bare m-HfO2(001) surface, Si atom (bonded to N and 3 C; Si-N 1.72 Å, Si-C 1.85 to 1.93 Å) of intact adsorbed SiMe3(NHSiMe3), surface coverage 0.95 nm⁻² / PBEsol ΔSCF on r2SCAN+rVV10 geometries (remark: its lab check passed, but had no case like this; the surface is metastable, as it has a lower form; at best metastable, as a reacted form is lower; a bond of the surface opens) / Si 2p3/2 BE (vs. E_vac of the adsorbate-free surface, one-point calibration to experiment): 106.22 eV
clean Si0.5Ge0.5(100)-p(2×2) with buckled dimers, surface Si atom (bonded to 3 Ge, and to Ru of the adsorbate; 0.4 Å below the adsorbate-free surface's top heavy atom) beside intact adsorbed RuCp2, surface coverage 0.82 nm⁻² / r2SCAN ΔSCF on r2SCAN+rVV10 geometries (remark: its lab check passed, but had no case like this; one random arrangement of the alloy; partly dissociated, with a bond stretched by over 18%) / Si 2p3/2 BE (vs. E_vac of the adsorbate-free surface, one-point calibration to experiment): 104.13 eV / Si 2p3/2 core-level shift with respect to the substrate line: -0.08 eV / initial-state term of ΔE_B(Si 2p3/2) relative to the substrate line: 0.04 eV / Si 2p3/2 final-state shift vs. the substrate line: -0.12 eV
α-quartz SiO2(10-10) carrying 7.6 nm⁻² of vicinal silanols, Si atom (in C5H16NSi, which has no bond to the surface; bonded to N and 3 C) of reacted SiMe3(NMe2) (turned into C5H16NSi (with H from the slab, with no bond to the surface)), surface coverage 0.76 nm⁻² / HSE06 ΔSCF on r2SCAN+rVV10 geometries (remark: its lab check passed, but had no case like this; other products may be lower) / Si 2p3/2 BE (vs. E_vac of the adsorbate-free surface, one-point calibration to experiment): 107.34 eV / Si 2p3/2 core-level shift with respect to the substrate line: -1.49 eV
clean Si(111)(2×2), adatom–rest-atom model, surface Si atom (bonded to H and 3 Si; 1.1 Å below the adsorbate-free surface's top heavy atom) beside reacted H2S (split into SH (on Si) and H (on Si)), surface coverage 0.65 nm⁻² / r2SCAN ΔSCF on r2SCAN+rVV10 geometries (remark: its lab check passed, but had no case like this; the real surface's full reconstruction is left out; other products may be lower) / Si 2p3/2 BE (vs. E_vac of the adsorbate-free surface, one-point calibration to experiment): 104.29 eV / Si 2p3/2 core-level shift with respect to the substrate line: 0.21 eV / initial-state term of ΔE_B(Si 2p3/2) relative to the substrate line: -0.10 eV / Si 2p3/2 final-state shift vs. the substrate line: 0.31 eV
pristine (0001) facet of β-phase Si3N4, surface Si atom (bonded to 3 N and H; 0.4 Å below the adsorbate-free surface's top heavy atom; one of 2 alike) beside reacted B2H6 (split into B2H5 (on N and Si) and H (on Si)), surface coverage 0.67 nm⁻² / PBEsol ΔSCF on r2SCAN+rVV10 geometries (remark: its lab check passed, but had no case like this; the surface is metastable, as it has a lower form; other products may be lower) / Si 2p3/2 BE (vs. E_vac of the adsorbate-free surface, one-point calibration to experiment): 107.04 eV / Si 2p3/2 core-level shift with respect to the substrate line: 0.31 eV